DFT results

a Si dangling bond (backed by three C) near the interface of nitrided SiO2 on the polar faces of 4H-SiC, 0.7 Å into the 4H-SiC from interface 1, the Si face, (0001), of 4H-SiC against nitrided SiO2, total charge +1, reaction: Si-H + H in a bond of the channel → bare Si + H2 / r2SCAN (remark: one path at one site in one model; the bonds that change differ from those named; the same calculation in HSE06 missed its lab check) / energy of the initial state relative to the neutral dangling bond alone, H2 in the gas and a hole at the valence edge of 4H-SiC -0.74 eV / energy of the transition state relative to the neutral dangling bond alone, H2 in the gas and a hole at the valence edge of 4H-SiC -0.14 eV / energy of the final state relative to the neutral dangling bond alone, H2 in the gas and a hole at the valence edge of 4H-SiC -1.24 eV